Simulation summary

compound & space group & system & experiment & theory & remark & result \\
\hline
Pt3Au2Cu & C2/m & (100) surface, 17.0 Å film & - & GGA-PBEsol & - & work function 5.39 eV \\
MoW2SeS5 & - & sheet & - & GFN1-xTB (tight binding) & doubtful: the cell and its end members may not have kept one structure & energy of mixing from Mo3SeS5 and W3SeS5 as such sheets -1.812 meV/atom \\
β-HfNI & - & isolated sheet, number of layers: 1 & - & r²SCAN & - & mean electron effective mass 0.66 m_e \\
ScHfZr2N & Cmc21 & - & - & PET-OMat-S (machine-learned potential) & - & volume 19.0 Å³/atom \\
Sr2TiSnO6 & I4/m & Ag substituting for Sr, 1 in 8 & - & SevenNet-0 (machine-learned potential) & - & substitution energy 6.71 eV \\
akimotoite (MgSiO3) & R-3 & (10-11) surface, 3.9 Å film & bulk MgSiO3 (enstatite, Pbca): band gap 8.8 eV (300 K, normal-incidence specular reflectance) & GGA-PBE & - & theoretical band gap 2.93 eV \\
ZrTiO4 & C2/m & (110) facet, thickness t = 11.0 Å & - & GGA-PBEsol & - & surface energy 0.75 J/m2 \\
monoclinic Ga2O3 & - & O-site N (site 1 of 3), 1 in every 18 substituted & - & GGA-PBE & - & substitution energy 4.28 eV \\